Computed values

## amorphous Ga-Zn oxide (Ga:Zn = 1:2), O atom (bonded to 1 Ga and 2 Zn; 3.56 Å from the defect) at interstitial H (charge +1; as a hydroxyl; nearest metals Zn at 2.3 Å, Zn at 2.5 Å, Ga at 2.6 Å, Zn at 2.8 Å and Zn at 2.9 Å)
LAK on r2SCAN geometries results
remark: such values missed their lab check; a learned potential made the glass
¹⁷O QCC (C_Q): 4.36 MHz

## Re (P63/mmc), dissolved Hf
optB86b-vdW on r2SCAN geometries results
remark: the same calculation in r2SCAN missed its lab check on differences between solutes
equilibrium activation energy for diffusion by the vacancy mechanism, relative to its most stable site: 4.54 eV

## SiH2Cl2* → SiHCl2* + H* reaction on Ni-precovered (22.9 Ni/nm²), Ni-terminated δ-Ni2Si(100) with axes b < a < c, 1.05 nm² cell
RPBE//rev-vdW-DF2 results
remark: the saddle is mainly another motion than the bond's breaking
reverse E_a relative to isolated adsorbed products: 1.87 eV
E_a,app (from the gas-phase reactant): 0.07 eV

## gaseous SeCl(OSiMe3), name: chloro(trimethylsiloxo)selenium
ωB97M-V without VV10//ωB97X-D3(BJ) results
permanent dipole moment: 2.12 D

## one Au adatom on the clean monoclinic HfO2(-111) surface
r2SCAN+rVV10 results
d_min(adatom–O) at the saddle point of the lowest-energy hopping path: 2.46 Å
transition-state height above the clean surface's topmost atom, for the lowest-barrier hop: 1.34 Å
Bader charge at the saddle point of the lowest-barrier hop: -0.06 e
absolute Hirshfeld spin moment of the adatom at the saddle point of the easiest hop: 0.72 Bohr magnetons

## amorphous In-Ga-Zn oxide (In:Ga:Zn = 2:1:3), Ga atom (bonded to 4 O; 3.63 Å from the defect) at an O vacancy (charge 0; the missing O was bonded to 2 In and 1 Zn; nearest metals In at 1.7 Å, In at 2.2 Å, Zn at 2.4 Å, In at 3.0 Å and In at 3.1 Å)
LAK on r2SCAN geometries results
remark: such values missed their lab check; a learned potential made the glass; the sign means little, as η is near 1
⁷¹Ga quadrupolar coupling constant C_Q: -15.3 MHz

## the reaction Co(CH3N(CH3)CH2CHN(CH3)CH3)Cl2* → CoCl2* + CH3N(CH3)CH2CHN(CH3)CH3* on Co/Si-terminated CoSi2(110)
rev-vdW-DF2 results
remark: this method missed its lab check; the barrier may be too low, as DFT didn't follow the whole path
reaction barrier measured from the adsorbed reactant: 0.44 eV

## TaN (P-62m), B interstitial, another low site, B takes a site of N and pushes that atom out, B next to 1 N, host N displaced off the lattice sites, 0.29 Å from the nearest ideal N site
PBEsol on rescaled r2SCAN geometries results
remark: not checked against measurements
ΔE vs. r2SCAN ground-state site (B coordinated by 1 N, off-site host N), excl. ZPE: -0.01 eV

## a single V adatom on Si(100)-(2×1), with one Cl on each dimer atom
r2SCAN+rVV10 results
remark: this method missed its lab check on metal adatoms; a lower site may have been missed; one such structure, met by chance
adsorption energy referenced to the free atom, for the incorporated or reconstructed state: -3.660 eV

## step MoO2F2* + Zn* → MoO2F* + ZnF* on Mo(110) with a preadsorbed Zn coverage of 14.3 nm⁻², 1.12 nm² cell
optB88-vdW//rev-vdW-DF2 results
remark: the same calculation in rev-vdW-DF2 missed its lab check on clean surfaces' barriers; the barrier may be too low, as DFT didn't follow the whole path; only an estimate, as no saddle converged
activation barrier from reactants adsorbed at infinite separation: 0.33 eV

## hexagonal La2O3 (P-3m1), vacancy–Si defect pair (V_O–Si_La), charge +3, at a 4-fold site of O, 6-fold site of O and a 4-fold site of O, C1 symmetry, local vibrational mode: the 3rd highest of 4, mainly a stretch of O-Si
PBEsol at r2SCAN's lattice results
remark: its lab check passed, but had no case like this
harmonic wavenumber: 757 cm-1

## amorphous In-Zn oxide (In:Zn = 1:3), Zn atom (bonded to 4 O; 3.38 Å from the defect) (the higher in coupling of 2 such) at interstitial H (charge -1; as H on metal; nearest metals Zn at 1.7 Å, Zn at 1.8 Å, Zn at 2.4 Å, Zn at 3.0 Å and Zn at 3.3 Å)
LAK on r2SCAN geometries results
remark: such values missed their lab check; a learned potential made the glass; it may ionize in a larger cell; usually not the lowest form at this charge
⁶⁷Zn quadrupolar coupling constant C_Q: 38.1 MHz

## GaAs, vacancy–Zn defect pair (V_As–Zn_Ga), in its lowest form at each charge
DD-r2SCAN results
(2+/0) defect level above the top of the valence band: 0.25 eV
shift per unit pressure of the (+2/0) defect level measured from the valence band edge, E_T − E_V: -92 meV/GPa
pressure coefficient of the (+2/0) transition level relative to the conduction band, as depth below the CBM: 206 meV/GPa

## F/Au(100) with 0.7 F atoms nm⁻² adsorbed on the originally clean surface, 1.34 nm² cell
r2SCAN+rVV10 results
Q_Bader (mean, before modification) of surface Au that ends up bonded to 1 added F: -0.04 e
mean net atomic charge (Bader) after modification, surface Au with 1 added F neighbours: 0.18 e
mean d(Au–Au) of intact back bonds, pre-modification, surface Au receiving 1 added F: 2.891 Å
average length of the unbroken Au–Au back bonds after surface modification, for surface Au atoms with 1 added F attached: 2.949 Å

## coherently strained Al0.25Ga0.75N on GaN(0001), Ga atom (bonded to 4 N at 1.95 to 1.96 Å; 3.4 Å from the defect's centre; 4.2 Å into the Al0.25Ga0.75N from the interface at the Ga face (0001) of GaN) (the higher in binding energy of 2 such) at interstitial H (charge +1; 5.3 Å into the Al0.25Ga0.75N from the interface at the Ga face (0001) of GaN) in a stack
HSE06 ΔSCF results
remark: atoms' shifts narrowly missed their lab check; one small model of the interface; the alloy is an ordered stand-in
Ga 2p core-level shift relative to the same atom in the defect-free structure: 0.32 eV

## reaction Mo(N(CH3)2)4* + H* → Mo(N(CH3)2)3* + HN(CH3)2* on Si-terminated tetragonal MoSi2(112) precovered with 4.8 H per nm², 1.65 nm² cell
rev-vdW-DF2 results
remark: the barrier may be too low, as DFT didn't follow the whole path; DFT didn't follow the whole path
TS Mo···N distance (bond cleavage): 2.20 Å
d(N–H) at the transition state for the incipient bond: 1.49 Å
magnitude of the imaginary frequency at the transition state in the rigid-slab approximation: 1241 cm-1
net Bader charge of the adsorbate at the transition state: -0.71 e
ΔE_ZPE‡ for the forward reaction: -0.04 eV